DFT results

Crystal	Case	Method	Remark	Stable charge state q at E_F = E_V (4H-SiC) [e]	Thermodynamically stable charge state with the Fermi level at the 4H-SiC CBM [e]
Si at the C site near the SiO₂/polar 4H-SiC interfaces, model no. 3	0.5 Å from interface 2 toward the 4H-SiC bulk, C face (0001̄) of 4H-SiC in contact with SiO₂, Si-coordinated site, CN = 4	r²SCAN	one site in one model; shallow levels aren't counted; includes a wider rearrangement of the stack	1	0.00